r2SCAN, with PBEsol's ε∞ predicts that GdSn22SbO48 (Cmm2) has a highest zone-centre vibrational frequency including the LO shift of 775 cm-1.
r2SCAN, with HSE06's ε∞ predicts that GdGaO3 (Pnma) has a highest zone-centre vibrational frequency including the LO shift of 671 cm-1.
r2SCAN, with PBEsol's ε∞ predicts that Ca2GdTaO6 (P21/c) has a highest zone-centre vibrational frequency including the LO shift of 780 cm-1.
r2SCAN+U, with HSE06's ε∞ gives Cr2Ti2O7 (P-1) a highest zone-centre vibrational frequency including the LO shift of 873 cm-1.
r2SCAN, with HSE06's ε∞ gives gadolinium orthotantalate (P2₁/c) a highest zone-centre vibrational frequency including the LO shift of 864 cm-1.
r2SCAN, with HSE06's ε∞ gives La17GdO24Cl6 (P2/m) a highest zone-centre vibrational frequency including the LO shift of 605 cm-1.
r2SCAN, with HSE06's ε∞ predicts that δ-gadolinium disilicate (Pnma) has a highest zone-centre vibrational frequency including the LO shift of 1070 cm-1.
r2SCAN, with HSE06's ε∞ predicts that Gd2ZrO5 (Cmcm) has a highest zone-centre vibrational frequency including the LO shift of 758 cm-1.
r2SCAN, with HSE06's ε∞ predicts that Gd2 O6 Se1 (C2/c) has a highest zone-centre vibrational frequency including the LO shift of 916 cm-1.